Calculated properties

SiCl2F2 adsorbed on Si-terminated C49-TiSi2(021) (axes a < c < b) by rev-vdW-DF2 (remark: this method missed its lab check) -> chemisorption or physisorption energy (negative if bound) -0.29 eV, formation energy relative to HF(g), SiH₄(g), HCl(g) and H₂(g) -4.42 eV
an N vacancy with added F near the interface of Si3N4 on Si(001), 0.1 Å into the Si from interface 1 by TASK (remark: one site in one model; one charge is only metastable; the same calculation in HSE06 missed its lab check) -> thermodynamic transition level ε(+2/+1) relative to the Si valence band maximum -0.22 eV, thermodynamic transition level ε(+1/0) relative to the Si valence band maximum -0.22 eV
TiC (space group Fm-3m), Ni migration by the vacancy mechanism, on C's site, paired with a vacancy of C by r²SCAN (remark: not checked against measurements) -> solute–vacancy binding energy (positive = attractive) 0.21 eV
Y-substituted AlN in the rocksalt structure (Y cation-site fraction 8.33%), stress-free, one quasi-random Al44Y4N48 cell by HSE06 on r2SCAN+rVV10 geometries (remark: not checked against measurements) -> valence band offset relative to the wurtzite phase (anion-aligned) 0.96 eV, conduction band edge position relative to the wurtzite conduction band edge, aligned at the anions -0.14 eV
the reaction NH3* → NH2* + H* on Ru(0001) precovered with 0.6 cymene per nm², 1.59 nm² cell, cymene: p-cymene by harmonic transition-state theory on optB88-vdW//rev-vdW-DF2 (remark: the same calculation in rev-vdW-DF2 missed its lab check on clean surfaces' barriers; any barrier to entering the layer is left out) -> common logarithm of the reaction probability per surface collision from the gas phase at 300 °C, layer blocking not included -3.9
molybdenite (MoS₂) (space group P6₃/mmc), substitutional erbium impurity at the molybdenum site (Er_Mo) by r2SCAN+rVV10 with HSE06 band edges (remark: the carriers may be the host's own; such peaks were too low in GaN; this method missed its lab check on levels) -> peak photon energy emitted if electron capture by the 0 charge state is radiative 1.30 eV
OH-covered monoclinic HfO₂(1̄11) (2.3 terminal OH nm⁻², 2.3 bridging OH nm⁻²), band of the antisymmetric C-H stretch of CH3 bonded to Si (6 modes per cell) at the reacting site after the step O-H* + SiMe3Cl → O-SiMe3* + HCl, 1.3 nm² cell by r2SCAN+rVV10 (remark: such values missed their lab check in r2SCAN+rVV10; the product may have lower forms) -> harmonic wave number of the lowest-energy mode in the band 3055 cm⁻¹, maximum harmonic wavenumber among the band's modes 3097 cm⁻¹
EI fragmentation AlH(NH₂) + e⁻ → [NH₂]⁺ + AlH + 2e⁻ (gas phase) by ωB97M-V//ωB97X-D3(BJ) (remark: not checked against measurements) -> Eth (thermochemical, 0 K) 14.03 eV
amorphous mixed oxide of indium, gallium and zinc in the atomic proportions 2:1:2, O atom (neighbours In at 2.08 Å (which has 5 O), In at 2.11 Å (5 O), In at 2.11 Å (6 O)), defect-free, quenched sample 2, 1 eV broadening, energy scale calibrated to ZnO's measured peak by LAK with a full core hole on r2SCAN geometries (remark: such values missed their lab check; a learned potential made the glass) -> X-ray absorption onset E_onset at the O K edge (0.25 Mb criterion) 531.18 eV, O K-edge absorption centroid position in the 528–548 eV window 538.23 eV, O K-edge XANES peak energy (peak 1 of 3) 533.2 eV, photon energy of O K-edge absorption peak 2 of 3 537.3 eV, O K-edge absorption peak energy (3rd of 3 peaks) 539.8 eV
first transition state in the aqueous cleavage of the Si-O bond of Si(NHSiH3)(OSiH3)(OH)-OSiH3 (a cluster model of silicon oxynitride) by HF, 3 further explicit waters, etchant at 1 mol/L, associative path; at this point: Si-F forms by ωB97M-V/SMD//B3LYP-D4 -> Wiberg bond order between the central Si and the leaving O 0.69, partial charge on the central Si from IAO population analysis 1.86 e, leaving O atom charge (IAO) -1.01 e, Wiberg bond index (WBI) for the incipient Si–F bond 0.20
RhSi (space group Pnma), substitutional carbon impurity at the silicon site (C_Si) by RPBE + defect scattering theory (remark: not checked against measurements; only the initial slope, as a whole at.% may add far less) -> orientationally averaged specific residual resistivity (dilute limit) 73.6 μΩ cm per at.%
adsorbed NH on N/Ti-terminated TiN(100) by rev-vdW-DF2 -> minimum bond length from adsorbed-species nitrogen to surface titanium 1.72 Å, N–H bond length in the adsorbate 1.02 Å
solid Ru(C8H10O)(acac)2 (C8H10O has SMILES C1=CC2CC=CC(C1)O2), molecular crystal, space group P-1, 2 formula units per primitive cell by PBE0-D4//rev-vdW-DF2 (remark: the same calculation in rev-vdW-DF2 missed its lab check on differences between like compounds) -> static sublimation energy without vibrational contributions 124.2 kJ/mol, ΔH_sub(298 K) estimated as ΔE_static − 2RT 119.2 kJ/mol, DFT-D4 dispersion term in the electronic sublimation energy 139.6 kJ/mol
BBB surface species on a TaSi₂(101̄2) slab with silicon termination by r2SCAN+rVV10//rev-vdW-DF2 (remark: the same calculation in rev-vdW-DF2 missed its lab check; the surface itself rearranges) -> formation energy relative to BH₃(g) and H₂(g) -2.54 eV
gas-phase dissociative ionization e⁻ + Mo(NtBu)Me2 → MoMe2⁺ + NtBu + 2 e⁻ by ωB97M-V//ωB97X-D3(BJ) (remark: not checked against measurements) -> Eth (thermochemical, 0 K) 11.73 eV
Mo₂N (space group I4₁/amd), substitutional silicon impurity at the molybdenum site (Si_Mo), rich limits set by the pure elements or spontaneous vacancies, ignoring other compounds by optB86b-vdW on r2SCAN geometries (remark: not checked against measurements; the host's order may not be its lowest; the perfect host can distort, which makes this less sure; may not be converged with the cell's size) -> dissolution energy of Si from bulk Si (Mo-rich) 0.22 eV, dissolution energy of Si from bulk Si (N-rich) -0.03 eV